Computed values

Crystal  Case  Functional  Remark  Result
clean Si(100)-p(2×2) with buckled dimers  one impact of a neutral 5 eV Cl atom, arriving at 90° to the surface plane, directed at a point 0.1 Å from the highest silicon atom, line of approach 0.10 Å from top Si and 1.82 Å from Si 1.4 Å down from the top, target at 0 K  r²SCAN+rVV10 on r²SCAN geometries  not checked against measurements; one trajectory, not a mean  lasting energy change (of the relaxed slab holding the Cl and whatever left it, at rest, over the untouched slab and the free projectile) -4.07 eV
monoclinic HfO₂(1̄11) after fluorination to a coverage of 18.3 F/nm²  one impact of a neutral 15 eV Ar atom, incident along the normal, aimed at a point 0.1 Å from the highest Hf atom, on a line that passes 0.54 Å from F 1.8 Å above the top and 0.10 Å from Hf at the top, slab at 0 K  r²SCAN+rVV10 on r²SCAN geometries  not checked against measurements; one trajectory, not a mean  post-impact energy of the relaxed slab and all species leaving it, kinetic energy excluded, with respect to the original slab and the isolated projectile 1.25 eV